- Al3AsP2 (space group Imm2, No. 44): B1WC theoretical Eg 2.20 eV